Task: estimate the HSE12s result for fluorite-type platinum dialuminide (space group Fm-3m) ([001] axis strained uniaxially by -2.4%).
Answer: mean density of states in a window of roughly ±0.2 eV centred on E_F 0.337 states/eV per atom, average v_F 11.59 10⁵ m/s, strain energy E_s 4.749 meV atom⁻¹ and uniaxial stress (tension positive) -3.475 GPa

Task: estimate the SG4 result for Sb3Al2AsN2P2 (space group Cm).
Answer: mean density of states in a window of roughly ±0.2 eV centred on E_F 0.108 states/eV per atom

Task: estimate the r2SCAN+SOC result for Zn3BaSi (space group R3m).
Answer: mean density of states in a window of roughly ±0.2 eV centred on E_F 0.441 states/eV per atom

Task: estimate the DFT (LDA) result for Al3Zn (space group I4/mmm).
Answer: mean density of states in a window of roughly ±0.2 eV centred on E_F 0.365 states/eV per atom and average v_F 14.37 10⁵ m/s

Task: estimate the r2SCAN+rVV10 result for Mo3W2C5 (space group P-6m2).
Answer: mean density of states in a window of roughly ±0.2 eV centred on E_F 0.176 states/eV per atom

Task: estimate the OFR2 result for ZrSc4C4 (space group I4/m).
Answer: mean density of states in a window of roughly ±0.2 eV centred on E_F 0.697 states/eV per atom

Task: estimate the DFT (r2SCAN) result for RhW3 (space group Pm-3m) (lattice parameters set to W3Ag values).
Answer: mean density of states in a window of roughly ±0.2 eV centred on E_F 0.979 states/eV per atom, average v_F 5.673 10⁵ m/s, polarization-averaged intraband plasma energy 7.641 eV and orientationally averaged ρλ figure of merit 5.217 10⁻¹⁶ Ω m²

Q: What does LAK give for Zn4Ag2Rh (space group I4/mmm)?
A: The mean density of states in a window of roughly ±0.2 eV centred on E_F is 0.304 states/eV per atom.